Computed values

Compound; Case; Theory; Remark; ¹³C isotropic hyperfine parameter a_iso [MHz]; ¹³C anisotropic hyperfine parameter b (A∥ = a + 2b) [MHz]; net unpaired spin inside the atomic Voronoi polyhedron [electrons]; Atomic s spin population ρ_s (PAW sphere) [electrons]; Integrated p spin density inside the atomic PAW sphere [electrons]
4H-silicon carbide; N_C-V_Si, 4H polytype, charge 0, spin 3/2, on the hexagonal site of C and the quasi-cubic site of Si, about Cs symmetry, nucleus: C with 4 Si at 1.87 to 1.90 Å, 2.9 Å from the atom with the most spin, mean of 2 alike; HSE; "a state with opposed spins is lower; not HSE06's ground state"; 6.72; 1.86; 0.049; 0.004; 0.028